formula & symmetry & case & functional & remark & result \\
\hline
Ba$_{2}$ZrTiN$_{4}$ & #99 & mobile holes (h⁺) & HSE06+SOC & - & Seebeck coefficient at 600 K (doping 1e+18 per cm³) 682 μV/K; Seebeck coefficient at 600 K (doping 1e+19 per cm³) 485 μV/K; Seebeck coefficient at 600 K (doping 1e+20 per cm³) 298 μV/K; Seebeck coefficient at 600 K (doping 1e+21 per cm³) 150 μV/K \\
Zn$_{2}$P$_{2}$S$_{6}$ & #12 & mobile holes (h⁺) & HSE06+SOC & - & Seebeck coefficient at 600 K (doping 1e+18 per cm³) 655 μV/K; Seebeck coefficient at 600 K (doping 1e+19 per cm³) 458 μV/K; Seebeck coefficient at 600 K (doping 1e+20 per cm³) 264 μV/K; Seebeck coefficient at 600 K (doping 1e+21 per cm³) 94 μV/K \\
AgCu$_{2}$AsS$_{4}$ & #121 & mobile holes (h⁺) & HSE06+SOC & - & Seebeck coefficient at 600 K (doping 1e+18 per cm³) 630 μV/K; Seebeck coefficient at 600 K (doping 1e+19 per cm³) 434 μV/K; Seebeck coefficient at 600 K (doping 1e+20 per cm³) 256 μV/K; Seebeck coefficient at 600 K (doping 1e+21 per cm³) 120 μV/K \\
Ag$_{5}$(PO$_{4}$)Se & #129 & electrons in the conduction band & HSE06+SOC & - & Seebeck coefficient at 600 K (doping 1e+18 per cm³) -439 μV/K; Seebeck coefficient at 600 K (doping 1e+19 per cm³) -246 μV/K; Seebeck coefficient at 600 K (doping 1e+20 per cm³) -92 μV/K \\
PtSiS & #29 & electrons in the conduction band & HSE06+SOC & - & Seebeck coefficient at 600 K (doping 1e+18 per cm³) -533 μV/K; Seebeck coefficient at 600 K (doping 1e+19 per cm³) -339 μV/K; Seebeck coefficient at 600 K (doping 1e+20 per cm³) -165 μV/K; Seebeck coefficient at 600 K (doping 1e+21 per cm³) -63 μV/K \\
CdAl$_{4}$As$_{4}$S & #160 & mobile holes (h⁺) & r2SCAN+SOC & - & Seebeck coefficient at 600 K (doping 1e+18 per cm³) 546 μV/K; Seebeck coefficient at 600 K (doping 1e+19 per cm³) 352 μV/K; Seebeck coefficient at 600 K (doping 1e+20 per cm³) 184 μV/K; Seebeck coefficient at 600 K (doping 1e+21 per cm³) 83 μV/K \\
irarsite (IrAsS) & #198 & mobile holes (h⁺) & HSE06+SOC & - & Seebeck coefficient at 600 K (doping 1e+18 per cm³) 668 μV/K; Seebeck coefficient at 600 K (doping 1e+19 per cm³) 471 μV/K; Seebeck coefficient at 600 K (doping 1e+20 per cm³) 278 μV/K; Seebeck coefficient at 600 K (doping 1e+21 per cm³) 128 μV/K \\
HgP$_{2}$ & #194 & mobile holes (h⁺) & r2SCAN+SOC & The undoped crystal's own electrons and holes change the coefficient by 10 μV/K or more up to 10¹⁹ per cm³ at 600 K and up to 10²⁰ at 900 K, and the second set's often at heavier doping and lower temperature too. Those values, of which some even have their sign reversed, hang on the gap, and on giving electrons and holes the same relaxation time. r2SCAN usually makes a gap too narrow. HSE06 gives these bands a gap of 0.27 eV & Seebeck coefficient at 600 K (doping 1e+18 per cm³) 57 μV/K; Seebeck coefficient at 600 K (doping 1e+19 per cm³) 305 μV/K; Seebeck coefficient at 600 K (doping 1e+20 per cm³) 206 μV/K; Seebeck coefficient at 600 K (doping 1e+21 per cm³) 147 μV/K \\
alpha-cristobalite SiO2 & P41212 & electrons & HSE06+SOC & - & Seebeck coefficient at 600 K (doping 1e+18 per cm³) -502 μV/K; Seebeck coefficient at 600 K (doping 1e+19 per cm³) -306 μV/K; Seebeck coefficient at 600 K (doping 1e+20 per cm³) -130 μV/K \\
CaSc$_{2}$Se$_{4}$ & #10 & mobile holes (h⁺) & HSE06+SOC & - & Seebeck coefficient at 600 K (doping 1e+18 per cm³) 513 μV/K; Seebeck coefficient at 600 K (doping 1e+19 per cm³) 319 μV/K; Seebeck coefficient at 600 K (doping 1e+20 per cm³) 157 μV/K; Seebeck coefficient at 600 K (doping 1e+21 per cm³) 61 μV/K \\
C$_{2}$H$_{10}$Li$_{2}$N$_{2}$O$_{8}$S$_{2}$ & #15 & mobile holes (h⁺) & r2SCAN+SOC & The holes are so heavy that they may hop rather than move in bands, which the calculation assumes & Seebeck coefficient at 600 K (doping 1e+18 per cm³) 894 μV/K; Seebeck coefficient at 600 K (doping 1e+19 per cm³) 696 μV/K; Seebeck coefficient at 600 K (doping 1e+20 per cm³) 497 μV/K; Seebeck coefficient at 600 K (doping 1e+21 per cm³) 299 μV/K \\
Bi$_{2}$MgTe$_{4}$ & #166 & electrons in the conduction band & HSE06+SOC & - & Seebeck coefficient at 600 K (doping 1e+18 per cm³) -262 μV/K; Seebeck coefficient at 600 K (doping 1e+19 per cm³) -241 μV/K; Seebeck coefficient at 600 K (doping 1e+20 per cm³) -101 μV/K \\
SrZn2N2 & P-3m1 & holes & HSE06+SOC & - & Seebeck coefficient at 600 K (doping 1e+18 per cm³) 652 μV/K; Seebeck coefficient at 600 K (doping 1e+19 per cm³) 454 μV/K; Seebeck coefficient at 600 K (doping 1e+20 per cm³) 264 μV/K; Seebeck coefficient at 600 K (doping 1e+21 per cm³) 113 μV/K \\
Zn$_{2}$SiO$_{5}$ & #44 & electrons in the conduction band & HSE06+SOC & - & Seebeck coefficient at 600 K (doping 1e+18 per cm³) -500 μV/K; Seebeck coefficient at 600 K (doping 1e+19 per cm³) -304 μV/K; Seebeck coefficient at 600 K (doping 1e+20 per cm³) -128 μV/K \\
Tl4O3 & P21/m & electrons & r2SCAN+SOC & The undoped crystal's own electrons and holes change the coefficient by 10 μV/K or more up to 10¹⁸ per cm³ at 900 K, and the second set's often at heavier doping and lower temperature too. Those values hang on the gap, and on giving electrons and holes the same relaxation time. r2SCAN usually makes a gap too narrow. HSE06 gives these bands a gap of 1.19 eV & Seebeck coefficient at 600 K (doping 1e+18 per cm³) -487 μV/K; Seebeck coefficient at 600 K (doping 1e+19 per cm³) -293 μV/K; Seebeck coefficient at 600 K (doping 1e+20 per cm³) -129 μV/K; Seebeck coefficient at 600 K (doping 1e+21 per cm³) -45 μV/K \\
Na2HgO2 & I4/mmm & holes & r2SCAN+SOC & - & Seebeck coefficient at 600 K (doping 1e+18 per cm³) 829 μV/K; Seebeck coefficient at 600 K (doping 1e+19 per cm³) 631 μV/K; Seebeck coefficient at 600 K (doping 1e+20 per cm³) 434 μV/K; Seebeck coefficient at 600 K (doping 1e+21 per cm³) 244 μV/K \\
TiS2 & R-3m & electrons & HSE06+SOC & - & Seebeck coefficient at 600 K (doping 1e+18 per cm³) -507 μV/K; Seebeck coefficient at 600 K (doping 1e+19 per cm³) -491 μV/K; Seebeck coefficient at 600 K (doping 1e+20 per cm³) -298 μV/K; Seebeck coefficient at 600 K (doping 1e+21 per cm³) -129 μV/K \\
Zr$_{2}$TiO$_{6}$ & #136 & electrons in the conduction band & r2SCAN+SOC & - & Seebeck coefficient at 600 K (doping 1e+18 per cm³) -823 μV/K; Seebeck coefficient at 600 K (doping 1e+19 per cm³) -625 μV/K; Seebeck coefficient at 600 K (doping 1e+20 per cm³) -426 μV/K; Seebeck coefficient at 600 K (doping 1e+21 per cm³) -229 μV/K \\
VRuAs & F-43m & electrons & r2SCAN+SOC & The undoped crystal's own electrons and holes change the coefficient by 10 μV/K or more up to 10¹⁹ per cm³ at 600 K and up to 10²⁰ at 900 K, and the second set's often at heavier doping and lower temperature too. Those values hang on the gap, and on giving electrons and holes the same relaxation time. r2SCAN usually makes a gap too narrow. HSE06 gives these bands a gap of 1.08 eV & Seebeck coefficient at 600 K (doping 1e+18 per cm³) -126 μV/K; Seebeck coefficient at 600 K (doping 1e+19 per cm³) -366 μV/K; Seebeck coefficient at 600 K (doping 1e+20 per cm³) -244 μV/K; Seebeck coefficient at 600 K (doping 1e+21 per cm³) -143 μV/K \\
NaSrP & P-62m & electrons & HSE06+SOC & - & Seebeck coefficient at 600 K (doping 1e+18 per cm³) -447 μV/K; Seebeck coefficient at 600 K (doping 1e+19 per cm³) -261 μV/K; Seebeck coefficient at 600 K (doping 1e+20 per cm³) -128 μV/K \\
BaCuScSe$_{3}$ & #63 & electrons in the conduction band & HSE06+SOC & - & Seebeck coefficient at 600 K (doping 1e+18 per cm³) -528 μV/K; Seebeck coefficient at 600 K (doping 1e+19 per cm³) -332 μV/K; Seebeck coefficient at 600 K (doping 1e+20 per cm³) -152 μV/K; Seebeck coefficient at 600 K (doping 1e+21 per cm³) -47 μV/K \\
Ti$_{7}$Sn$_{3}$O$_{20}$ & #65 & electrons in the conduction band & r2SCAN+SOC & - & Seebeck coefficient at 600 K (doping 1e+18 per cm³) -623 μV/K; Seebeck coefficient at 600 K (doping 1e+19 per cm³) -426 μV/K; Seebeck coefficient at 600 K (doping 1e+20 per cm³) -234 μV/K; Seebeck coefficient at 600 K (doping 1e+21 per cm³) -87 μV/K \\
TiSnS$_{3}$ & #62 & electrons in the conduction band & r2SCAN+SOC & The undoped crystal's own electrons and holes change the coefficient by 10 μV/K or more up to 10¹⁹ per cm³ at 600 K and up to 10²⁰ at 900 K, and the second set's often at heavier doping and lower temperature too. Those values, of which some even have their sign reversed, hang on the gap, and on giving electrons and holes the same relaxation time. r2SCAN usually makes a gap too narrow. HSE06 gives these bands a gap of 0.82 eV & Seebeck coefficient at 600 K (doping 1e+18 per cm³) 34 μV/K; Seebeck coefficient at 600 K (doping 1e+19 per cm³) -313 μV/K; Seebeck coefficient at 600 K (doping 1e+20 per cm³) -298 μV/K; Seebeck coefficient at 600 K (doping 1e+21 per cm³) -130 μV/K \\
LiMoS$_{2}$ & #2 & electrons in the conduction band & HSE06+SOC & - & Seebeck coefficient at 600 K (doping 1e+18 per cm³) -709 μV/K; Seebeck coefficient at 600 K (doping 1e+19 per cm³) -511 μV/K; Seebeck coefficient at 600 K (doping 1e+20 per cm³) -315 μV/K; Seebeck coefficient at 600 K (doping 1e+21 per cm³) -134 μV/K \\